Q: What does r2SCAN+rVV10 give for the reaction HfCl4 → HfCl3* + Cl* (dissociative adsorption) on bare α-quartz SiO2(0001), closed by siloxane bridges (A = 1.44 nm² per surface cell) (remark: the saddle may be that of another motion)?
A: The d(Hf–O) at the TS (bond formed) is 1.90 Å, the d(Cl–Si) at the TS (bond formed) is 2.02 Å, the TS bond length of the Hf–Cl bond that is cleaved is 3.65 Å, the TS bond length of the O–Si bond that is cleaved is 3.80 Å and the lower bound on the imaginary mode frequency at the first-order saddle point is 37 cm-1.

Q: What does r2SCAN+rVV10 give for the reaction HfCl4 → HfCl3* + Cl* (dissociative adsorption) on clean α-Al2O3(0001) surface (A = 1.37 nm² per surface cell)?
A: The d(Hf–O) at the TS (bond formed) is 2.02 Å, the d(Cl–Al) at the TS (bond formed) is 2.11 Å, the TS bond length of the Hf–Cl bond that is cleaved is 3.37 Å and the lower bound on the imaginary mode frequency at the first-order saddle point is 69 cm-1.

Task: estimate the r2SCAN+rVV10 result for the reaction Hf(OiPr)4 → Hf(OiPr)3* + OiPr* (Hf(OiPr)4 = tetraisopropoxohafnium) on a-TiO2 slab with 4.1 surface OH per nm² (A = 1.46 nm² per cell) (remark: one patch of a glass that a learned potential made).
Answer: dTS(Hf–O) of the bond formed in the reaction 2.17 Å, dTS(O–Ti) of the bond formed in the reaction 1.80 Å, dTS(Hf–O) of the bond cleaved in the reaction 2.91 Å and lower bound on the saddle-point imaginary frequency 29 cm-1

Q: What does r2SCAN+rVV10 give for the reaction HfCp(OMe)3 → Hf(C5H5)(OMe)2* + OMe* (HfCp(OMe)3 = (cyclopentadienyl)trimethoxohafnium) on amorphous Ta2O5 with 4.7 OH per nm² (1.27 nm² cell) (remark: crowded by its periodic images; one patch of a glass that a learned potential made; the saddle may be that of another motion; the slab has a lower form)?
A: The dTS(Hf–O) of the bond formed in the reaction is 2.08 Å, the dTS(O–Ta) of the bond formed in the reaction is 1.89 Å, the dTS(Hf–O) of the bond cleaved in the reaction is 3.43 Å and the lower bound on the saddle-point imaginary frequency is 23 cm-1.

Q: What does r2SCAN+rVV10 give for the reaction HfCp(NMe2)3 → Hf(C5H5)(NMe2)2* + NMe2* (HfCp(NMe2)3 = (cyclopentadienyl)tris(dimethylamido)hafnium) on amorphous MoO3 slab with a surface OH density of 4.1 per nm², modeling the native oxide on molybdenum (A = 1.46 nm² per cell) (remark: one patch of a glass that a learned potential made)?
A: The dTS(Hf–O) of the bond formed in the reaction is 2.09 Å, the dTS(N–Mo) of the bond formed in the reaction is 2.08 Å, the dTS(Hf–N) of the bond cleaved in the reaction is 2.95 Å and the lower bound on the saddle-point imaginary frequency is 81 cm-1.

Task: estimate the r2SCAN+rVV10 result for the reaction HfCp2Cl2 → Hf(C5H5)2Cl* + Cl* (HfCp2Cl2 = dichlorobis(cyclopentadienyl)hafnium) on hydroxylated m-ZrO2(-111), bridging OH coverage 4.5 nm⁻² (A = 1.33 nm² per cell).
Answer: dTS(Hf–O) of the bond formed in the reaction 2.06 Å, dTS(Cl–Zr) of the bond formed in the reaction 2.77 Å, dTS(Hf–Cl) of the bond cleaved in the reaction 3.13 Å, lower bound on the saddle-point imaginary frequency 47 cm-1 and zero-point energy correction to the transition-state energy relative to the separated reactants 0.02 eV

Q: What does r2SCAN+rVV10 give for the reaction Hf(NMe2)4 → Hf(NMe2)3* + NMe2* (dissociative adsorption) on clean wurtzite ZnO(10-10) surface (A = 1.34 nm² per surface cell) (remark: crowded by its periodic images; the saddle covers only a later part of the step)?
A: The d(Hf–O) at the TS (bond formed) is 2.13 Å, the d(N–Zn) at the TS (bond formed) is 1.92 Å, the TS bond length of the Hf–N bond that is cleaved is 2.95 Å and the lower bound on the imaginary mode frequency at the first-order saddle point is 31 cm-1.

Task: estimate the r2SCAN+rVV10 result for the reaction Hf(NMe2)4 → Hf(NMe2)3* + NMe2* (with further changes of bonds; Hf(NMe2)4 = tetrakis(dimethylamido)hafnium) on OH-terminated monoclinic HfO2(-111) (2.3 terminal and 2.3 bridging OH nm⁻²) (A = 1.31 nm² per cell).
Answer: dTS(Hf–O) of the bond formed in the reaction 2.10 Å, dTS(N–Hf) of the bond formed in the reaction 2.22 Å, dTS(Hf–N) of the bond cleaved in the reaction 3.09 Å and lower bound on the saddle-point imaginary frequency 57 cm-1